Calculated properties

monoclinic CdTl<sub>2</sub>Br<sub>8</sub> (space group C2/m) by r2SCAN+rVV10 → calculated smallest direct band-gap energy E<sub>g</sub>,dir 1.55 eV, calculated band-gap energy (incl. SOC) 1.46 eV
TaOF3 (space group Cmcm) by r2SCAN+rVV10 → conduction-band effective mass 0.65 mₑ
monoclinic ScCoRbCl<sub>6</sub> (space group C2) by HSE06 → max abs(m) in Co atomic spheres 2.69 Bohr magnetons
Ba2Pt2Ag (space group Immm) by r2SCAN → heat of formation -0.69 eV/atom